DFT results

Sn$_{2}$ZrS$_{4}$Te$_{2}$ in P$\bar{3}$m1, No. 164, -1.5% uniaxial strain along [11-20] by rev-vdW-DF2 → atomic volume 26 Å3/atom